DFT results

Calculations on gas-phase silyl group transfer between SiH₂I₂ and Si₂H₆ producing SiH₃SiH₂I and SiH₃I with ωB97X-D3(BJ) yield a Si-Si distance (new bond in the first product) of 2.32 Å, a Si-Si Mayer bond order (new bond in the first product) of 0.94, a Hirshfeld (stockholder) charge on the silicon atom at the site of reaction in the first product of 0.19 e, a length of the newly formed Si–I bond in the second product of 2.42 Å, a Mayer bond order between the newly bonded Si and I atoms in the second product of 1.14 and a Hirshfeld partial charge q(Si) in the second product of 0.28 e.